{"compound": "reaction Ru(acac)2(CO)2* → Ru(acac)(CO)2* + acac* on Ru(0001) precovered with 5.7 NH per nm²", "system": "1.59 nm² cell, acac: acetylacetonate", "method": "optB88-vdW//rev-vdW-DF2", "remark": "the same calculation in rev-vdW-DF2 missed its lab check on clean surfaces' barriers; DFT didn't follow the whole path", "E_TS − E_IS, with the adsorbed reactant as initial state [eV]": 0.70}
{"compound": "C atom detachment from a C6* chain to give CCCCC* + C* on Mo(110)", "system": "chain-C6: a chain of bare carbon atoms", "method": "rev-vdW-DF2", "remark": "this method missed its lab check", "E_TS − E_IS, with the adsorbed reactant as initial state [eV]": 1.50}